Calculated properties

rev-vdW-DF2 predicts that SiMe3(OMe) adsorbed on bare RuO2(110) (coverage 0.85 per nm², intact) (remark: at best metastable, as a reacted form is lower in r2SCAN+rVV10) has a shortest bond from adsorbate O to surface Ru of 2.19 Å.
transition-state theory on rev-vdW-DF2//r2SCAN+rVV10 gives the reaction O-[C3H9Si]* + RuCp2 → O-Ru(C5H5)* + [C3H9Si]C5H5 (RuCp2 = bis(cyclopentadienyl)ruthenium) at a full inhibitor layer of (dimethylamino)trimethylsilane (bound by SiMe3(NMe2) + H* → SiC3H9* + C2H7N; 2.8 per nm²) on OH-terminated amorphous SiO₂ (4.1 OH nm⁻²) (1.45 nm² cell, gas at 10 Pa) (remark: not checked against measurements; a higher saddle may lie on the way; one patch of a glass that a learned potential made; the slab has a lower form; with estimated vibrations) a log10 of the rate constant of the reaction from the adsorbed state in s⁻¹ (250 °C) of -27.2.
r2SCAN+rVV10 + transition-state theory with a kT/h prefactor gives an O vacancy near the interface of amorphous Al2O3 on amorphous InGa3Zn2O8 (0.3 Å into the amorphous InGa3Zn2O8 from interface 1, total charge 0, reaction: the O vacancy + H2 → 2 H on its cations) (remark: one path at one site in one model; the products have a lower arrangement; not checked against measurements) a log10 of the zero-point-corrected reverse rate per second (at 125 °C) of 4.8 and a log10 of the zero-point-corrected reverse rate per second (at 400 °C) of 8.3.
optB88-vdW//rev-vdW-DF2 gives H2 adsorbed on Al-terminated θ-CuAl2(001) precovered with 15.7 Al per nm² (1.46 nm² cell) (remark: the same calculation in rev-vdW-DF2 missed its lab check on clean surfaces; a stray imaginary mode, so a lower structure may lie near) an adsorption energy (negative if bound) of -0.07 eV and a change in adsorption energy from the clean surface (positive if weaker) of -0.01 eV.
GGA-PBEsol predicts that a (110) superlattice of rutile TiO2 and SiO2 (2 and 2 cation planes in turn, stress-free, space group Pma2, the ideal rutile cell's axes a ≤ b) (remark: the same calculation in r2SCAN+rVV10 missed its lab check; functionals disagree on whether it's polar; the cell is polar, so this may be a frozen ferroelectric's response; undoped rutile TiO2 comes out much too soft) has a soft-mode frequency along a of 192 cm-1, a soft-mode frequency along b of 192 cm-1, a soft-mode frequency along c of 85 cm-1, a soft-mode share of the ionic permittivity along a of 0.31, a soft-mode share of the ionic permittivity along b of 0.31 and a soft-mode share of the ionic permittivity along c of 0.67.
r2SCAN on r2SCAN+rVV10 geometries gives an F atom (bonded to Ta; F-Ta 1.87 Å; one of 4 alike) of intact adsorbed TaF5 on H-terminated Si(100)-(2×1) (one H per dimer atom) (coverage 0.85 per nm²) a Bader charge of F (ground state) of -0.64 e.
r2SCAN meta-GGA predicts that a lanthanum vacancy defect in hexagonal La₂O₃ (net spin 0 μB at charge -1 and 1 μB at charge -2, in a metastable form at charge -2) (remark: one charge is never the lowest (negative U); one vibration describes it poorly; from an extrapolated curve; such values missed their lab check) has a Huang Rhys factor (charge -1, from the geometry of charge -2) of 32.
ωB97M-V//ωB97X-D3(BJ) gives the gas-phase dissociation TaF5(py)⁻ → TaF4(py) + F⁻ (py: pyridine) (remark: not checked against measurements) a dissociation energy at 0 K of 4.23 eV.
HSE06 ΔSCF on r2SCAN geometries predicts that an O atom (neighbours Zn at 1.96 Å (which has 4 O), In at 2.28 Å (5 O), In at 2.30 Å (6 O), In at 2.31 Å (3 O); 3.04 Å from the defect) at an O vacancy holding one H (charge -1; as H on metal; the missing O was bonded to 2 In and 1 Zn; nearest metals In at 1.4 Å, In at 2.4 Å, Zn at 2.6 Å, Ga at 3.1 Å and In at 3.7 Å) in low-density non-crystalline InGaZnO₄ (mass density 4.75 g/cm³) (remark: not checked against measurements; a learned potential made the glass; metals trap two of the electrons, and in HSE06 such forms are almost never as stable as charge +1; without the cell's charged background, about 0.2 eV higher per unit of positive charge) has a core-level O 1s binding-energy shift (relative to its element's mean in the defect-free film) of -0.92 eV.
r2SCAN + a Boltzmann size-effect model predicts that Nb2AlC MAX phase [P63/mmc] ((0001) top surface, current in that plane and perpendicular to [11-20], single crystal with fully diffuse surfaces) (remark: not checked against measurements; its bulk resistivity comes from a calculation that missed its lab check) has a thin-film resistivity at 295 K (5 nm thick) of 16.1 μΩ cm, a thin-film resistivity at 295 K (10 nm thick) of 13.9 μΩ cm and a thin-film resistivity at 295 K (20 nm thick) of 12.9 μΩ cm.
ωB97M-V//PBE0-D3(BJ) gives the gas-phase reaction P(OEt)3 → PH(OEt)2 + MeCHO (remark: not checked against measurements) a reaction enthalpy at 298 K of 136.9 kJ/mol, a Gibbs energy of reaction at 298 K and 1 bar of 83 kJ/mol, a Gibbs energy of reaction at 500 K and 1 bar of 44 kJ/mol and a Gibbs energy of reaction at 700 K and 1 bar of 6 kJ/mol.
rev-vdW-DF2 gives scission of surface-bound O₂ to 2 surface-bound O atoms on the Al/Ir termination of IrAl(110) (remark: not checked against measurements) a reaction energy (each species adsorbed separately) of -4.30 eV.